DFT results

At the r2SCAN+rVV10 level, a bilayer of ZrSSe (S-Zr-Se from the bottom) on ZrSSe (Se-Zr-S from the bottom) sliding from AcB CaB to AcB AbC stacking (sites lettered from the bottom, anions in capitals) (remark: not checked against measurements) shows a barrier height per unit area along the sliding path of 1.018 meV/Å², a maximum interlayer shear stress of 237 MPa, a 2D elastic coefficient C11 for an individual layer of 77.6 N/m and a 2D elastic coefficient C12 for an individual layer of 15.5 N/m.